Computed values

At the DFT (r2SCAN) level, titanium trialuminide (TiAl3) (I4/mmm, #139) (D022 structure, in tension along [100], other stresses relaxed) shows a ΔV/V0 at 13.1% tensile strain of 6.6 %, a ΔV/V0 at 13.8% tensile strain of 3.6 % and a ΔV/V0 at 15% tensile strain of 2.7 %.
At the HSE06-D3(BJ) on r2SCAN+rVV10 geometries level, one O atom on free-standing graphene with a Stone-Thrower-Wales defect (remark: r2SCAN+rVV10 missed the one such barrier measured; bonds of the sheet break open; partly strain, at r2SCAN+rVV10's lattice constant) shows a TS energy for crossing the sheet (free-atom reference) of -0.98 eV, a saddle-point energy for passage through the sheet, referenced to ½ O2 of 1.70 eV and a relative energy of the penetration transition state, pristine-sheet adatom reference of 0.62 eV.
At the DFT-PBEsol level, CaO (Fm-3m) (in shear on (110) along [1-10], other stresses relaxed) (remark: not checked against measurements; in r2SCAN an instability sets in before the peak) shows a shear strain (engineering) at peak stress of 24.5 %.
At the PBEsol ΔSCF on r2SCAN+rVV10 geometries level, an O atom (bonded to N and 2 Hf of the surface) of reacted atomic O (turned into H2NO (with NH2 from the slab, on Hf)) on monoclinic HfO2(001) after amination, with bridge-bonded NH2 at 3.8 nm⁻² and bridge-bonded OH at 3.8 nm⁻² (coverage 0.95 per nm²) (remark: its lab check passed, but had no case like this; the surface is metastable, as it has a lower form; other products may be lower) shows an EB(O 1s) (adsorbate-free surface E_vac = 0, calibrated to one experimental line) of 536.45 eV and a XPS chemical shift of O 1s from the substrate component of 1.64 eV.
According to LAK on r2SCAN geometries, an O atom (bonded to 1 In and 2 Ga; 3.92 Å from the defect) (the lower in coupling of 2 such) at interstitial H (charge +1; as a hydroxyl; nearest metals Ga at 2.4 Å, Ga at 2.5 Å, Ga at 2.5 Å, Zn at 2.6 Å and In at 3.1 Å) in non-crystalline In–Ga–Zn oxide with [In]:[Ga]:[Zn] = 1:3:2 (remark: such values missed their lab check; a learned potential made the glass) has a C_Q(¹⁷O) of 4.50 MHz.
According to DFT-PBEsol, the band of the C-C stretch of CH3 bonded to C (mixed with the N-C stretch of CH2 bonded to C and N; Si-N stretch of NH bonded to Hf and Si; the lower in wavenumber of 2 such; 2 modes per cell) at the reacting site after the step N-H* + Hf(NEtMe)4 → N-Hf(NEtMe)3* + HNEtMe on β-Si3N4(0001) covered with NH2 (6.0 nm⁻²) and NH (6.0 nm⁻²) (1.5 nm² cell) (remark: such values missed their lab check in r2SCAN+rVV10; the product may have lower forms) has an intensity-weighted centroid of the harmonic frequencies of 862 cm^-1.
At the r2SCAN + transition-state theory level, interstitial Cl in amorphous In-Zn oxide (In:Zn = 1:5) (mean over sites) (remark: a learned potential made the glass; not checked against measurements; a lower hop is often missed; one hop doesn't show how mobile it is) shows a log10 Γ for the lowest-barrier hop of Cl to another site, Γ in s⁻¹, q = -1, 100 °C of -4.4, a log10 Γ for the lowest-barrier hop of Cl to another site, Γ in s⁻¹, q = -1, 250 °C of 0.6 and a log10 Γ for the lowest-barrier hop of Cl to another site, Γ in s⁻¹, q = -1, 400 °C of 3.4.
According to DFT (r2SCAN), cleavage on the (111) plane of TaC (Fm-3m) (cut between atomic planes 1.29 Å apart, with C outermost on one side and Ta on the other) (remark: not checked against measurements; may depend on the slab's thickness; r2SCAN probably overstates the clean faces' magnetism) has a Griffith work of fracture after relaxation in a 1×1 in-plane cell (both fracture surfaces together) of 8.57 J/m^2.
According to HISS, an O vacancy plus H close to the interface between orthorhombic-phase Hf0.5Zr0.5O2(100) and amorphous SiO2 (0.3 Å into the orthorhombic Hf0.5Zr0.5O2 from interface 2) (remark: one site in one model; the defect moves or rebonds away from this site; the passivant doesn't stay bonded at the defect; a nearby site is lower; a lower state of another sort isn't counted; includes a wider rearrangement of the stack; its depth differs with its charge; not checked against measurements) has a binding energy (positive if bound) relative to a free H atom (Fermi level at the VBM of orthorhombic Hf0.5Zr0.5O2) of 5.40 eV and a binding energy (positive if bound) relative to a free H atom (Fermi level at mid-gap of orthorhombic Hf0.5Zr0.5O2) of 2.18 eV.
According to TASK, near-interface N vacancy in Al2O3/GaN(0001) (4.1 Å into the GaN from interface 1, the Ga face, (0001), of GaN against Al2O3) (remark: one site in one model; shallow levels aren't counted) has a q(EF = E_VBM), GaN of 1 e and a thermodynamically stable charge state at EF = E_CBM in GaN of -1 e.
At the detailed balance with unit sticking on rev-vdW-DF2 level, Al(CH3)3 adsorbed on the Al-terminated NiAl(100) surface (remark: this method missed its lab check on binding energies; some starts fell apart, so it may be short-lived) shows a log10(kd/s⁻¹) for desorption at 200 °C of 3.5, a log10(kd/s⁻¹) for desorption at 300 °C of 6.1 and a log10(kd/s⁻¹) for desorption at 400 °C of 7.9.
At the ωB97X-D3(BJ) level, the initial complex formed between Al(CH3)2Cl and CH3SH in the gas phase before protolytic cleavage to Al(CH3S)(CH3)Cl and CH4 (singlet) shows a scissile Al–C bond distance of 1.95 Å, an Al-C Mayer bond order (bond broken by the reaction) of 1.08, a scissile H–S bond distance of 1.34 Å, a H-S Mayer bond order (bond broken by the reaction) of 0.95, a d(Al–S) for the bond formed by the reaction of 2.48 Å and an aluminum-sulfur bond order from Mayer analysis for the bond that the reaction forms of 0.47.
At the HSE06 on r2SCAN geometries level, an In atom (bonded to 5 O; 3.84 Å from the defect) at an O vacancy (charge +2; the missing O was bonded to 3 Ga; nearest metals Ga at 1.7 Å, Ga at 2.1 Å, Ga at 2.2 Å, Ga at 2.5 Å and Ga at 3.3 Å) in amorphous indium-gallium oxide (1:5 In:Ga) (remark: such values missed their lab check, which had only other elements; a learned potential made the glass) shows a ¹¹⁵In C_Q of -277 MHz.
At the DFT (LDA) level, terbium-doped ZrO2, monoclinic P21/c polymorph, 12.5% cation-site substitution, 3.12% of O sites vacant as compensation (stress-free, one quasi-random Zr28Tb4O62 cell) (remark: not checked against measurements) shows a short lattice constant of the pseudocubic cell of 5.137 Å, a middle pseudocubic lattice parameter of 5.195 Å and a length of the longest pseudocubic cell edge of 5.276 Å.
At the DFT (r2SCAN) level, a Zn atom (bonded to 5 O; to 4 O without the defect; 3.72 Å from the defect) at an O vacancy (charge +2; the missing O was bonded to 4 Zn; nearest metals Zn at 1.6 Å, Zn at 1.9 Å, Zn at 2.2 Å, Zn at 2.5 Å and Zn at 3.1 Å) in amorphous gallium-zinc oxide (1:5 Ga:Zn) (remark: such values missed their lab check; a learned potential made the glass; includes a lasting rearrangement of the glass) shows a nuclear quadrupole coupling constant C_Q of ⁶⁷Zn of -9.5 MHz and an electric field gradient asymmetry parameter of 0.50.
According to ωB97X-D3(BJ), the gas-phase ligand exchange Nb((CH3)3CN)(N(CH3)2)3 + BCl3 → Nb((CH3)3CN)(N(CH3)2)2Cl + BCl2N(CH3)2 has a ΔrS(298 K, 1 bar) of 13.5 J/(mol K) and a ΔZPVE from reactants to products of 7.5 kJ mol⁻¹.
According to PBEsol ΔSCF on r2SCAN+rVV10 geometries, a Cl atom (bonded to Ta) of intact adsorbed TaCl5 on bare Co(0001) surface (coverage 1.19 per nm²) (remark: its lab check passed, but had no case like this; a charge-transfer final state, so the main line may lie higher) has a BE(Cl 2p3/2) relative to the Fermi edge with single-line experimental calibration of 197.82 eV.
According to PBEsol ΔSCF on r2SCAN+rVV10 geometries, a C atom (in C7H9Ru; bonded to 3 H and C) of the adsorbed product of the step Ru(EtCp)2 → Ru(EtCp)* + EtCp* on bare Ru(0001) (coverage 0.99 per nm²) (remark: not checked against measurements; the product may have lower forms) has a core-level C 1s binding-energy shift (relative to C bonded to 3 H and C in gaseous Ru(EtCp)2, after adding the adsorbate-free surface's work function) of -0.40 eV.
According to HISS, a Si vacancy with 3 N in place of 3 C beside it near the interface of nitrided SiO2 on the polar faces of 4H-SiC (3.2 Å into the 4H-SiC from interface 1, the Si face, (0001), of 4H-SiC against nitrided SiO2) (remark: one site in one model; shallow levels aren't counted) has a stable charge state q at EF = EV (4H-SiC) of 1 e and a stable charge state at the CBM of 4H-SiC of -1 e.
According to ωB97M-V/SMD//B3LYP-D4, Ge–O bond cleavage in Ge(OH)-OGeOH (a cluster model of GeO) by HF together with H3O⁺ in aqueous solution (3 further explicit waters, etchant at 1 mol/L, its parts already together, associative path) (remark: this method missed its lab check; no saddle was found, so a constrained structure stands in for it) has a ΔG_TS1 relative to the sum of the isolated reactants (Ge–O bond making, T = 25 °C) of 15.3 kJ mol⁻¹.
According to DFT (r2SCAN), heavily doped GaSb (F-43m) with 3.12% substitution of Ga by Be ([Be] = 5.5×10²⁰ cm⁻³) (periodic array of neutral dopants, at the undoped r2SCAN+rVV10 lattice, no spin-orbit coupling) (remark: not checked against measurements) has a band velocity renormalization v/v_undoped at the Fermi surface (corrected for Brillouin-zone folding) of 0.99, a Bloch character of the unfolded band at the Fermi energy of 99 %, a relative Be weight in the band's Fermi-surface states of 0.6 % and a contribution of the replaced host atom to the band at the Fermi surface before doping of 0.7 %.
According to PBEsol on rescaled r2SCAN geometries, cleavage along a (001) plane doped with In at Si sites in moly disilicide (MoSi2) (I4/mmm, #139) (C11b structure, 2.44 In per nm² or 1 per 4 primitive cells of the plane, neutral cell, cut between atomic planes 1.33 Å apart, with Si outermost on both sides) (remark: not checked against measurements; may be of another magnetic state) has an E_seg per In atom (bulk → relaxed cleavage surface, negative values weaken cohesion) of -2.29 eV, a relative change in relaxed W_sep vs. the pure crystal of -17.1 % and an ideal work of separation to form two relaxed surfaces of 4.37 J/m^2.
At the hybrid DFT (HSE06) level, H_i near the m-ZrO2(001)/a-SiO2 interface (0.4 Å into the amorphous SiO2 from interface 1, bonded to 1 O at charge +1, bonded to 2 Zr at charge -1, Fermi level at the VBM of monoclinic ZrO2, against H2 molecules) (remark: one site in one model; its depth differs with its charge; not checked against measurements) shows a formation energy for a defect charge of -1 of 4.74 eV.
According to hybrid DFT (HSE06), a pair made of a Ca dopant on a Ga site and a Zr dopant on a Ga site (CaGa–ZrGa) in monoclinic gallium sesquioxide (charge +1, spin 1/2, on the Ga site with 6 O at a mean 2.00 Å and the Ga site with 6 O at a mean 2.00 Å, about C1 symmetry, nucleus: O with 3 Ga at 1.84 to 1.97 Å, 2.77 Å from the atom with the most spin) has a principal component of A(¹⁷O) with the smallest absolute value of -2.38 MHz, a ¹⁷O principal hyperfine coupling constant (middle by magnitude) of -2.65 MHz, a largest-magnitude principal value of the ¹⁷O hyperfine tensor of -37.4 MHz and a core correction A1c to the ¹⁷O Fermi-contact hyperfine coupling of 9.64 MHz.
According to DFT (r2SCAN), an O atom (bonded to 3 In; 3.69 Å from the defect) at an O vacancy (charge 0; the missing O was bonded to 2 In and 2 Zn; nearest metals Zn at 1.5 Å, In at 1.9 Å, In at 2.3 Å, Zn at 2.3 Å and Zn at 3.5 Å) in non-crystalline In–Ga–Zn oxide with [In]:[Ga]:[Zn] = 3:1:1 (remark: such values missed their lab check; a learned potential made the glass; it may ionize in a larger cell) has a C_Q(¹⁷O) of 5.17 MHz and an electric field gradient asymmetry parameter of 0.24.
According to DD-PBE0 on HSE06 geometries, S on P's site next to a vacancy of P in zinc-blende InP (F-43m) (charge +1, spin 1/2, about C1 symmetry, nucleus: S with 3 In at 2.58 to 2.61 Å, part of the defect, 6.27 Å from the atom with the most spin) (remark: this charge is never the stable one) has a ³³S nuclear quadrupole coupling constant of 7.94 MHz and a Voronoi atomic spin population ρ of 0.020 electrons.
At the ωB97M-V/SMD//B3LYP-D4 level, the second transition state in the aqueous oxidation of the Ge-Si bond of Ge(SiH3)3-SiH3 (a cluster model of SiGe) by H2O2 with F⁻ (3 further explicit waters, etchant at 1 mol/L, its parts already together, multistep oxidation; at this point: Ge-O forms, Si-O forms, Ge-Si breaks and O-O breaks) shows a WBI of the Ge–Si bond to the leaving group of 0.17, an intrinsic atomic orbital partial charge on the central germanium atom of -0.49 e, an IAO partial charge of the leaving silicon atom of 1.03 e and a Ge-O Wiberg bond order (forming bond) of 0.15.
According to DD-PBE0 on HSE06 geometries, a pair made of a C dopant on an O site and a Cl dopant on an O site (CO–ClO) in monoclinic zirconium(IV) oxide (charge 0, spin 1/2, on the O site with 4 Zr at a mean 2.21 Å and the O site with 3 Zr at a mean 2.09 Å, about C1 symmetry, nucleus: Zr with 6 O at 2.09 to 2.23 Å, 1 C at 2.27 Å and 1 Cl at 3.24 Å, 2.27 Å from the atom with the most spin) (remark: this charge is never the stable one; the isotropic part is numerically unsure by about 3 MHz; the isotropic part lacks core polarization) has an isotropic ⁹¹Zr HFCC of 7.56 MHz.
At the LAK on r2SCAN geometries level, an O atom (bonded to 3 In and 1 Ga; 3.90 Å from the defect) at interstitial H (charge -1; as H on metal; nearest metals In at 1.8 Å, In at 2.0 Å, In at 3.0 Å, In at 3.4 Å and Ga at 3.5 Å) in amorphous indium-gallium oxide (2:1 In:Ga) (remark: such values missed their lab check; a learned potential made the glass; usually not the lowest form at this charge; includes a lasting rearrangement of the glass) shows a C_Q(¹⁷O) of -3.05 MHz.
According to r2SCAN+rVV10, the reaction O-H* + O-SiI3* → (O)2SiI2* + HI (later ligand exchange; following O-H* + SiI4 → O-SiI3* + HI; the grafted Si is bonded to one O of the surface) on amorphous SiO2 with 4.1 OH per nm² (1.45 nm² cell) (remark: one patch of a glass that a learned potential made) has a length of the newly formed Si-O bond in the product of 1.65 Å.
At the transition-state theory on HSE06-D3(BJ)//r2SCAN+rVV10 level, the reaction O-SnI3* + H2O → O-SnI2(OH)* + HI (co-reactant's ligand exchange; following O-H* + SnI4 → O-SnI3* + HI; the grafted Sn is bonded to one O and one OH of the surface) on hydroxylated rutile SnO2(110), with 4.7 terminal OH and 4.7 bridging OH per nm² (1.29 nm² cell) (remark: r2SCAN+rVV10 missed its lab check on barriers; sensitive to the slab's thickness; the products lie above the transition state; the saddle may be that of another motion) shows a log10 of the reaction rate per free site (s⁻¹) from the gas phase at 1 Torr and 100 °C of -4.6, a log10 of the reaction rate per free site (s⁻¹) from the gas phase at 1 Torr and 200 °C of -2.9, a log10 of the reaction rate per free site (s⁻¹) from the gas phase at 1 Torr and 300 °C of -1.8, a log10 of the reaction rate per free site (s⁻¹) from the gas phase at 1 Torr and 400 °C of -1.0, a base-10 logarithm of the forward reaction rate constant (s⁻¹) from the adsorbed complex at 100 °C of -2.3 and a base-10 logarithm of the forward reaction rate constant (s⁻¹) from the adsorbed complex at 200 °C of 1.2.
According to r2SCAN-D4//ωB97X-D3(BJ), the gas-phase abstraction pathway from Sn(CH3)4 + OH to Sn(CH2)(CH3)3 + H2O (remark: the same calculation in ωB97M-V missed its lab check on activation energies) has an enthalpy of activation at 298 K (doublet pathway, from separated reactants) of -27.4 kJ mol⁻¹.